compound & case & observed & method & remark & result \\
\hline
rhombohedral perovskite CsGeI3(11-20)/monoclinic As2Se3(010) & - & - & r²SCAN+rVV10 with HSE06 band edges & - & valence offset (film less substrate) 0.48 eV; conduction offset (film less substrate) -0.41 eV \\
VPt deposited on diamond(100) & - & - & r2SCAN meta-GGA & - & interface energy 3.87 J/m² \\
Pt2Si on Si(001), with segregated Sb & - & - & r2SCAN meta-GGA & - & interface energy 0.70 J/m² \\
film of tetragonal Ti5Te4(100) on cubic GaSb(110) & - & - & r²SCAN+rVV10 & this method failed a lab check: work of separation & work of separation 0.35 J/m² \\
Al- or Ga-site B at the AlN-on-GaN(0001) interface & impurity sheet density 0.71×10¹⁴ cm⁻² & - & r2SCAN meta-GGA & - & segregation energy (from the interior of GaN) 0.00 eV; segregation energy (from the interior of AlN) -0.53 eV; shift of the band offsets (AlN less GaN) 0.03 eV \\
film of cubic C(111) on rhombohedral BaSnF6(11-20) & - & - & r²SCAN+rVV10 & - & work of separation 0.33 J/m²; shortest distance across 2.76 Å; interface dipole -0.35 eV \\
Pm-3m LuPd(100) on C2/m Zn2V2O7(111) & - & - & r²SCAN+rVV10 & this method failed a lab check: work of separation & work of separation 4.63 J/m² \\
P-6m2 TaN(10-10) on Fm-3m PbS(100) & - & - & r²SCAN+rVV10 & this method failed a lab check: work of separation & work of separation 0.78 J/m² \\
Fe(110)/BaO-ended cubic perovskite-structured BaSnO3(001) interface & - & - & r²SCAN+rVV10 & this method failed a lab check: a work of adhesion's change between two substrates & work of separation 0.99 J/m²; work of adhesion (at most twice the metal's surface energy) 0.99 J/m²; contact angle 131 degrees \\
crystalline Ti3VN4 deposited on amorphous ZrO2 & - & - & r2SCAN meta-GGA & a learned potential made the glass & work function of the parted electrode 2.780 eV; unrelaxed work of separation 1.781 J/m² \\
Tl(0001)/HfO2(−111) (baddeleyite type) interface & - & - & r²SCAN+rVV10 & - & spacing 2.25 Å \\
Pt(111) on SiO2(110) (rutile structure) & - & Pt on SiO2 (amorphous): Schottky barrier for electrons 4.18 eV (film, 298 K, photoemission) & r²SCAN+rVV10 with HSE06 band edges & - & electron barrier 4.48 eV \\
arsenic replacing silicon at the interface of C54 TiSi2(311) on Si(111) & impurity sheet density 1.3×10¹⁴ cm⁻² & - & r2SCAN meta-GGA & an idealized interface; this method failed its lab check & shift of the electron barrier (doped less clean) 0.00 eV \\
As- or P-site Se at the In0.5Al0.5As-on-InP(001) interface & impurity sheet density 1.43×10¹⁴ cm⁻² & - & HSE06 hybrid DFT & - & segregation energy (from the interior of InP) 0.00 eV; segregation energy (from the interior of In0.5Al0.5As) -0.09 eV; partition energy (inside In0.5Al0.5As less inside InP) 0.09 eV \\
tetragonal Ba2SnO4(001)/cubic PbS(100) & - & - & r²SCAN+rVV10 with HSE06 band edges & - & valence offset (film less substrate) -2.57 eV \\
tetragonal CuInSe2(103)/tetragonal AgGaS2(103) & - & - & r²SCAN+rVV10 with dielectric-dependent hybrid r²SCAN band edges & not checked against measurements & valence offset (film less substrate) 0.93 eV; conduction offset (film less substrate) -0.94 eV \\